DFT results

formula; space group; system; theory; result; experiment
Sc3MgB4F; P3m1; -; r2SCAN; "volumetric mass density 3.27 g/cm³; energy relative to the most stable decomposition products 59 meV per atom; crystal binding energy relative to isolated atoms 5.57 eV per atom; N(E_F) 0.30 per eV per atom"; -
SnNb2O7; C2/c; ion: Cu, by: interstitial, directions: 1; a search for hops corrected in HSE06 (with a learned potential, which alone relaxed some or all structures); lowest barrier to long-range interstitial Cu migration with the HSE06 hybrid functional 1.27 eV; -
ReO2(AsO4); P-1; -; HSE06; "calculated smallest direct band-gap energy E_g,dir 4.38 eV; calculated SOC-corrected band gap 4.23 eV"; -
rhombohedral CrCl3; -; -; r2SCAN+rVV10; "energy cost of exfoliation per unit area (ΔE_exf) 12.9 meV/Å^2; exfoliation energy E_exf (dispersion term omitted) 2.1 meV/Å^2"; -
SrYMgTaO6; P-1; -; r2SCAN; atomic volume 12.2 A^3/atom; -
HfTi2Os; Fm-3m; -; r2SCAN; B_0 152 GPa; -
Mg38GeO40; I4/m; elements: metals; HSE06; lowest formation energy of an A_B + B_A antisite defect pair 0.74 eV; -
Zr6Ga2C (100); P21/c; -; r2SCAN; vacuum work function 3.70 eV; -
YCdAsSe; C2/m; -; r2SCAN+rVV10; "modulus of rigidity 31 GPa; Young modulus 77 GPa"; -
Sr3Rh2O9 (10-14); R-3c; -; r2SCAN; E_surf 0.69 J m-2; -
LiMg4AlV4O10; C2/m; neutral vanadium vacancy (Vac_V), V-rich; r2SCAN+U; defect formation energy 0.65 eV; -
CuAg5In2 (113); P4/mmm; -; r2SCAN; vacuum work function 4.37 eV; -
Bi2O3; P4/nmm; start: r²SCAN; GW (G0W0 from r2SCAN); calculated band-gap energy 1.02 eV; Bi2O3 (phase not stated): band gap 2.8 eV (n-type)
Ba3LaBC25F5; P1; -; r2SCAN; net magnetization 0.00 μ_B/atom; -
PbGd15O24; R-3; -; r2SCAN; B_0 139 GPa; -
Ti7AgGa2; P4/mmm; -; PBEsol; net magnetization 0.00 μ_B/atom; -
NaInTe2; I-42d; -; r2SCAN+rVV10; formation enthalpy -0.71 eV per atom; -
Mg5InSb4; Cm; -; r2SCAN; atomic volume 27.1 A^3/atom; -
GaAsO4; C2221; -; r2SCAN+rVV10; B_0 22 GPa; -
Y3As5O12; R3; N on O's site; the study of a defect in DD-RSH-CAM (on r2SCAN's structures); "donor level below the CBM (DD-RSH-CAM) 3.88 eV; defect acceptor ionization energy E_A − E_V from DD-RSH-CAM 2.05 eV; min(E_T − E_V, E_C − E_T) for the deepest defect level in DD-RSH-CAM 2.05 eV"; -
3C-SiC; F-43m; -; the study of doping limits (r2SCAN, against HSE06's band edges); "n-type doping limit below the CBM -2.34 eV; p-type pinning energy relative to the VBM -0.60 eV"; -
Ta2C; P63mc; -; r2SCAN; formation enthalpy -0.67 eV per atom; Ta2C (P-3m1): formation enthalpy -197.5 kJ/mol (298 K)
NaBeN; P63/mmc; -; HSE06; calculated smallest direct band-gap energy E_g,dir 2.28 eV; -
La6ThUO8Te5; I4mm; -; r2SCAN; formation enthalpy -3.11 eV per atom; -